{"formula": "ZrO2", "sg": "Pca21", "case": "Se on O's site, on the 4a site with 3 Zr + 1 O neighbours at a mean 2.23 Å, in the growth that favours it most, with chemical potentials relative to the elements of -1.51 eV for Se and -4.73 eV for O", "xc": "r2SCAN with HSE06 band edges", "remark": "an unsure finite-size correction; not checked against measurements", "defect formation energy ΔHD,q (q = +4, EF = EV) [eV]": -3.56}